Computed values

B in an interstitial position (B_i) in cristobalite-like germanium diselenide [No. 122] was studied in DFT-HSE06, where its shortest B–Se bond length, q = -3 equals 1.99 Å.